When the vanadium interstitial in diamond cubic silicon (charge +2, spin 3/2, about Td symmetry, nucleus: V with 10 Si at 2.47 to 2.76 Å, part of the defect and with the most spin) is calculated with DD-PBE0 on HSE06 geometries, the net spin on the atom (in its Voronoi cell) is 2.151 electrons.